Compound & System & Theory & Remark & Initial-state Ga 1s core-level binding energy shift relative to the Ga average in the defect-free film [eV] & Change in the atom's initial-state Ga 1s binding energy on introducing the defect [eV] \\
\hline
a-InGaZnO$_4$ & Ga atom (bonded to 5 O; 3.51 Å from the defect) at interstitial H (charge -1; as a hydroxyl; nearest metals Ga at 2.3 Å, Ga at 2.4 Å, Zn at 2.4 Å, In at 2.6 Å and Zn at 2.7 Å) & r2SCAN & not checked against measurements; a learned potential made the glass; it may ionize in a larger cell; metals trap two of the electrons, and in HSE06 such forms are almost never as stable as charge +1; includes a lasting rearrangement of the glass; without the cell's charged background, about 0.2 eV higher per unit of positive charge; with the core hole its sign may differ & -0.28 & -0.02 \\